Relaxed structures from a DFT study of the aqueous cleavage of the Si-N bond of Si(NH2)3-NH2 (a cluster model of silicon nitride) by acid hydrolysis with H3O⁺; 4 further explicit waters

They can include metastable forms and fragments. Learned potentials proposed many of the starting structures.

The reactants' complex (19 H, 4 N, 5 O and 1 Si atoms, charge +1, singlet), relaxed in B3LYP-D4 in a continuum of water:
29
pbc="F F F"
N 1.906 1.179 -2.264
Si 1.848 -0.131 -1.207
N 0.553 -1.137 -1.732
N 3.424 -0.681 -0.905
N 1.271 0.284 0.486
O -0.917 2.123 0.474
O -1.939 0.2 -1.276
O 0.035 -1.998 1.593
O -2.309 1.114 2.593
O -2.507 -1.132 1.015
H 1.087 1.532 -2.752
H 2.689 1.826 -2.294
H 0.335 -1.956 -1.163
H 0.568 -1.414 -2.714
H 4.042 -0.917 -1.679
H 3.644 -1.236 -0.08
H 2.02 0.66 1.078
H 0.869 -0.551 0.982
H -0.823 3.087 0.454
H 0.511 1.003 0.472
H -1.439 1.907 1.289
H -1.642 1.003 -0.794
H -1.092 -0.253 -1.517
H -0.914 -1.769 1.441
H 0.121 -2.1 2.553
H -3.174 1.512 2.772
H -2.504 0.273 2.113
H -3.272 -1.723 0.943
H -2.392 -0.709 0.12

The products' complex (19 H, 4 N, 5 O and 1 Si atoms, charge +1, singlet), relaxed in B3LYP-D4 in a continuum of water:
29
pbc="F F F"
N -0.207 1.681 1.576
Si -0.994 0.02 0.792
N -1.785 -1.583 0.054
N -1.525 0.969 -0.565
N 2.787 0.35 1.617
O -1.951 -0.208 2.141
O -0.827 -2.211 -2.653
O 0.619 1.404 -2.401
O 0.483 -0.716 0.759
O 1.543 -1.141 -1.79
H 0.27 1.511 2.467
H 0.489 2.107 0.955
H -1.554 -2.394 0.636
H -2.808 -1.534 0.023
H -1.735 1.956 -0.42
H -0.12 1.276 -1.749
H 1.227 -1.107 -0.859
H 2.819 0.617 2.604
H -1.903 0.425 2.871
H 0.088 -1.902 -2.432
H -2.23 0.577 -1.189
H -1.464 -1.812 -0.906
H 3.52 -0.35 1.482
H -0.739 -3.159 -2.828
H 1.144 2.135 -2.041
H 3.07 1.175 1.082
H -0.909 2.407 1.761
H 1.326 -0.267 1.118
H 1.368 -0.223 -2.104

An intermediate (19 H, 4 N, 5 O and 1 Si atoms, charge +1, singlet), relaxed in B3LYP-D4 in a continuum of water:
29
pbc="F F F"
N -2.096 -0.39 1.609
Si -0.157 -0.249 1.275
N -0.184 -1.801 0.47
N 0.132 -0.025 2.949
N 1.769 -0.092 0.899
O -2.235 0.819 -1.82
O -0.519 1.073 0.315
O -0.438 -1.296 -2.306
O 1.98 -0.08 -2.106
O 1.372 2.393 -1.148
H -2.469 0.473 2.017
H -2.35 -1.152 2.245
H -0.943 -2.443 0.693
H 0.683 -2.338 0.444
H 1.055 0.089 3.357
H -0.593 -0.04 3.66
H 1.982 -0.179 -0.108
H 2.15 0.811 1.198
H -2.163 1.628 -2.349
H -2.62 -0.543 0.741
H -1.673 0.982 -1.024
H 0.196 1.574 -0.15
H 2.319 -0.809 1.383
H -0.394 -1.526 -1.339
H -1.097 -0.568 -2.33
H 1.122 -0.541 -2.307
H 2.592 -0.317 -2.818
H 0.929 2.961 -1.796
H 1.649 1.588 -1.65

An intermediate (19 H, 4 N, 5 O and 1 Si atoms, charge +1, singlet), relaxed in B3LYP-D4 in a continuum of water:
29
pbc="F F F"
N 2.657 0.047 0.041
Si 0.762 0.415 0.487
N 0.647 -1.102 1.351
N 0.386 0.359 -1.227
N 1.194 1.895 1.242
O -0.848 -3 -0.09
O 0.301 -2.148 -2.475
O -2.007 3.072 0.158
O -1.05 0.734 0.921
O -2.756 -1.117 0.247
H 3.073 0.774 -0.55
H 2.766 -0.836 -0.469
H 1.515 -1.561 1.624
H 0.031 -1.089 2.164
H -0.525 -2.869 -1.01
H -0.519 0.748 -1.492
H -0.277 -2.032 -3.245
H 0.549 2.404 1.839
H -0.258 -2.388 0.433
H 2.156 2.174 1.41
H -1.301 3.738 0.12
H -3.201 -0.915 -0.59
H 0.33 -1.25 -2.035
H 3.253 -0.022 0.873
H -2.659 3.438 0.777
H 1.086 0.76 -1.851
H -1.42 1.627 0.65
H -2.153 -1.886 0.051
H -1.731 0.031 0.645

An intermediate (19 H, 4 N, 5 O and 1 Si atoms, charge +1, singlet), relaxed in B3LYP-D4 in a continuum of water:
29
pbc="F F F"
N 2.74 0.371 0.521
Si 0.774 0.887 0.792
N 0.596 -0.587 1.745
N 0.604 0.716 -0.959
N 1.316 2.38 1.465
O -1.005 -2.452 0.493
O -2.777 -0.528 -2.263
O -0.293 -1.633 -2.06
O -0.957 1.246 1.036
O -2.638 -0.484 0.331
H 2.84 -0.546 0.074
H 3.255 0.32 1.405
H 1.441 -1.023 2.112
H -0.061 -0.489 2.52
H -0.724 -2.431 -0.45
H -0.183 1.24 -1.344
H -1.881 -0.935 -2.38
H 0.683 2.985 1.98
H -0.329 -1.858 0.944
H 2.287 2.615 1.644
H 0.131 -0.814 -1.647
H -2.77 -0.404 -0.676
H -2.734 0.331 -2.711
H 3.246 1.037 -0.07
H 0.305 -1.929 -2.762
H 1.422 0.939 -1.526
H -1.237 2.12 0.727
H -2.085 -1.351 0.438
H -1.968 0.278 0.619

An intermediate (19 H, 4 N, 5 O and 1 Si atoms, charge +1, singlet), relaxed in B3LYP-D4 in a continuum of water:
29
pbc="F F F"
N 1.7 -0.794 0.941
Si -0.188 -1.157 0.461
N 0.241 -0.995 -1.237
N -2.057 -1.453 -0.038
N -0.13 -2.647 1.309
O 2.147 2.002 -0.171
O -2.79 1.08 -1.4
O 1.02 2.093 2.309
O -0.707 0.231 1.217
O -0.057 1.673 -1.809
H 2.035 0.095 0.539
H 2.34 -1.526 0.618
H 1.206 -1.201 -1.496
H -0.363 -1.461 -1.913
H -2.414 -0.638 -0.569
H -2.216 -2.289 -0.609
H -0.914 -3.289 1.378
H 0.692 -3.001 1.788
H 1.404 2.02 -0.822
H 2.836 2.58 -0.531
H -2.655 -1.544 0.789
H -1.879 1.392 -1.603
H -3.232 1.027 -2.261
H 1.484 2.243 1.45
H 0.536 2.914 2.484
H -0.074 0.854 1.642
H 1.835 -0.722 1.955
H 0.13 1.83 -2.748
H 0.072 0.682 -1.671

An intermediate (19 H, 4 N, 5 O and 1 Si atoms, charge +1, singlet), relaxed in B3LYP-D4 in a continuum of water:
29
pbc="F F F"
N 0.372 -1.495 -0.372
Si 1.278 0.008 -0.604
N 0.399 1.545 -0.516
N 2.886 -0.04 -1.234
N 0.612 -0.087 -2.567
O -0.068 -0.322 3.015
O -2.131 1.95 0.406
O 1.741 0.024 1.091
O -2.3 -1.697 0.056
O -2.386 -0.036 1.967
H 0.426 -2.151 -1.151
H 0.676 -2.001 0.461
H 0.767 2.163 0.209
H 0.357 2.091 -1.377
H 3.691 0.037 -0.619
H 3.135 0.119 -2.205
H -0.411 -0.085 -2.62
H 0.927 -0.934 -3.049
H 0.128 0.322 3.713
H -1.467 -0.127 2.426
H 2.291 0.776 1.353
H -2.765 1.876 -0.324
H -1.223 1.734 0.005
H 0.622 -0.171 2.303
H 0.934 0.702 -3.136
H -2.433 -2.633 0.269
H -1.307 -1.597 -0.14
H -2.332 0.82 1.384
H -2.419 -0.79 1.258
